PBEsol gives the (10$\bar{1}$0) surface of Mg$_{3}$La$_{3}$Au$_{2}$In [P$\bar{6}$2m, #189] (slab thickness = 6.5 Å) a N(E) within ~0.2 eV of E$_{F}$ of 1.073 states/eV per atom.